r2SCAN run on Cd3Zn5Se4Te4 (Cm, monoclinic), In dopant on a Cd site (In_Cd) (site 1 of 3), 1 in 9 finished: calculated highest occupied to lowest unoccupied eigenvalue gap = 0.000 eV
HSE06 run on Cs2FeNiC6N6 (Fm-3m, cubic), neutral vacancy on the N sublattice (V_N), 32-atom cell finished: calculated highest occupied to lowest unoccupied eigenvalue gap = 0.617 eV, total magnetic moment per cell = 3 μ_B, largest local spin magnetic moment μ_spin = 1.727 μ_B
LDA run on ordered Si0.5Ge0.5 (Imm2, orthorhombic), neutral vacancy on the Si sublattice (V_Si) (site 3 of 5), 32-atom cell finished: calculated highest occupied to lowest unoccupied eigenvalue gap = 0.000 eV
WC run on Ga6Al2N5P3 (Pm, monoclinic), C dopant on a P site (C_P) (site 1 of 3), 1 in 6 finished: calculated highest occupied to lowest unoccupied eigenvalue gap = 0.000 eV
LDA run on lithium hydrogen selenide (Cc, monoclinic), As dopant on a Se site (As_Se), 1 in 24 finished: calculated highest occupied to lowest unoccupied eigenvalue gap = 0.682 eV
N12-SX run on Ca3Cu2Zn2P4 (P-3m1, trigonal), neutral antisite Zn on the P sublattice (Zn_P) (4-fold site), 44-atom cell finished: calculated highest occupied to lowest unoccupied eigenvalue gap = 0.000 eV
r2SCAN run on SnGe2SSe2 (P1, triclinic), neutral antisite S on the Se sublattice (S_Se) (site 3 of 4), 36-atom cell (remark: doubtful: the k-points may have missed a band edge, or a crossing of bands) finished: calculated highest occupied to lowest unoccupied eigenvalue gap = 0.122 eV
HSE06 run on GaAl7As4Sb4 (R3m, rhombohedral), neutral vacancy on the As sublattice (V_As) (site 1 of 4), 48-atom cell (remark: doubtful: the run may have ended in a false, metastable or unconverged electronic or spin state) finished: calculated highest occupied to lowest unoccupied eigenvalue gap = 0.000 eV, total magnetic moment per cell = 0.500 μ_B, largest local spin magnetic moment μ_spin = 0.063 μ_B
PBE0 run on ilmenite-type zinc metagermanate (R-3, rhombohedral), Na dopant on a Ge site (Na_Ge), 1 in 8 finished: calculated highest occupied to lowest unoccupied eigenvalue gap = 2.746 eV, total magnetic moment per cell = 3 μ_B, largest local spin magnetic moment μ_spin = 0.494 μ_B
HSE06 run on ordered Sn0.25Ge0.75Se2 (C2, monoclinic), P dopant on a Se site (P_Se) (site 4 of 4), 1 in 24 finished: calculated highest occupied to lowest unoccupied eigenvalue gap = 1.427 eV, total magnetic moment per cell = 1 μ_B, largest local spin magnetic moment μ_spin = 0.476 μ_B
HSE06 run on Rb2NaMnO4 (P21/m), Tc substituting for Mn, 1 in 4 finished: calculated highest occupied to lowest unoccupied eigenvalue gap = 2.159 eV, largest local spin magnetic moment μ_spin = 1.637 μ_B
HSE06 run on antiperovskite Ti3InN, Si dopant on a Ti site (Si_Ti), 1 in 24 (remark: doubtful: the moment doesn't fit the electron count, so bands are partly filled on this k-mesh) finished: calculated highest occupied to lowest unoccupied eigenvalue gap = 0.000 eV, total magnetic moment per cell = 3.25 μ_B, largest local spin magnetic moment μ_spin = 0.649 μ_B